First-principles data

formula	space group	case	theory	result	measured
Zn2SiO4	I-42m	-	DFT-HSE06	lattice constant a 4.759 Å; lattice constant c 7.739 Å; density 4.222 g/cm³; mean distance to the nearest neighbour 1.732 Å; shortest distance between two atoms 1.631 Å	Zn2SiO4 (willemite, R-3): density 4 g/cm³ (specific gravity)
Ca5As3	P63/mcm	Sr substituting for Ca (14-fold site), 1 in 20	DFT-r2SCAN	lattice constant a 8.524 Å; lattice constant c 6.862 Å; mean distance from the doped site to its 14 nearest neighbours 3.465 Å; change in volume per atom 1.461 %	-
MgZn3Sn2SO7	Cm	close pair	DFT-HSE06	lattice constant a 10.83 Å; lattice constant b 6.338 Å; lattice constant c 11.03 Å; shortest distance between the two S atoms 3.044 Å	-
diindium pentatelluride(I)	Cc	Si dopant on an In site (Si_In) (site 2 of 2), 12.5% Si	r2SCAN+D3(BJ)	lattice constant a 4.384 Å; lattice constant b 16.40 Å; lattice constant c 13.61 Å; mean distance from the doped site to its 4 nearest neighbours 2.569 Å; change in volume per atom -0.874 %	-
GaAl₃As₃Sb	P3m1	-	DFT-HSE06	lattice constant a 4.092 Å; lattice constant c 13.50 Å; density 4.217 g/cm³; mean distance to the nearest neighbour 2.488 Å; shortest distance between two atoms 2.467 Å	-
SnSi₄C	P3m1	N dopant on a C site (N_C), 1 in 4	DFT-r2SCAN	lattice constant a 3.761 Å; lattice constant c 9.191 Å; mean distance from the doped site to its nearest neighbour 1.824 Å; change in volume per atom 0.102 %	-
Sc₈CN₃	R-3m	Hf dopant on a Sc site (Hf_Sc) (next to 3 N), 1 in 16	DFT-r2SCAN	lattice constant a 6.500 Å; lattice constant c 16.09 Å; mean distance from the doped site to its 3 nearest neighbours 2.187 Å; change in volume per atom -0.428 %	-
IrPd₃Ge₂Si₂	Pm	Sn dopant on a Ge site (Sn_Ge) (site 1 of 2), 1 in 8	DFT-r2SCAN	lattice constant a 5.633 Å; lattice constant b 3.535 Å; lattice constant c 6.233 Å; mean distance from the doped site to its 8 nearest neighbours 2.708 Å; change in volume per atom 1.486 %	-
Cd₅Hg₃Se₂Te₆	Pmm2	P dopant on a Te site (P_Te) (site 2 of 4), 1 in 12	DFT-r2SCAN	lattice constant a 4.547 Å; lattice constant b 18.25 Å; lattice constant c 6.357 Å; mean distance from the doped site to its 4 nearest neighbours 2.502 Å; change in volume per atom -2.288 %	-
Sr₂CaIr	Pnma	-	DFT-r2SCAN	lattice constant a 7.901 Å; lattice constant b 9.860 Å; lattice constant c 6.902 Å	-
Ga2AlSb3	Cmc21	-	DFT-r2SCAN	lattice constant a 13.01 Å; lattice constant b 7.496 Å; lattice constant c 7.143 Å	-
PdAg4Sn	-	(100) film, about 9 Å thick (on the ordered crystal's own axes)	DFT-PBEsol	lattice constant a 4.264 Å; lattice constant b 5.564 Å; mean distance to the nearest neighbour 2.739 Å; height between the outermost atoms 6.941 Å	-
Cs₃SbTe₃	R3m	Pb dopant on a Sb site (Pb_Sb), 1 in 4	DFT-r2SCAN	lattice constant a 12.29 Å; lattice constant c 7.845 Å; mean distance from the doped site to its 3 nearest neighbours 2.892 Å; change in volume per atom 0.755 %	-
Al₇P₂AsSb₄	R3m	-	DFT-r2SCAN	lattice constant a 4.176 Å; lattice constant c 71.78 Å	-
antifluorite rubidium monoxide	-	-	DFT-r2SCAN	lattice constant a 6.748 Å	a = 6.74 Å (fluorite, X-ray diffraction)
MnSi2	I4/mmm	-	DFT-PBEsol	lattice constant a 3.072 Å; lattice constant c 7.316 Å; density 5.344 g/cm³; mean distance to the nearest neighbour 2.411 Å; mean distance from Si to its 10 nearest neighbours 2.484 Å	MnSi2 (tetragonal): density 5.24 g/cm³